## trigonal Hg3Ni2Se2F6 in P-3m1, trigonal
r2SCAN results
net magnetic moment μ: 0.31 μ_B/atom

## orthorhombic CaIn2S4 (calcium indium sulfide) in Imma, orthorhombic
r2SCAN results
net magnetic moment μ: 0.00 μ_B/atom